Q: What does PBEsol0 give for InGaPAs (R3m)?
A: The theoretical band gap is 1.7 eV.

Task: estimate the GW (G₀W₀@LDA) result for PtRb₂C₂ (P-3m1) (in the Cs₂PtC₂ lattice).
Answer: theoretical band gap 1.4 eV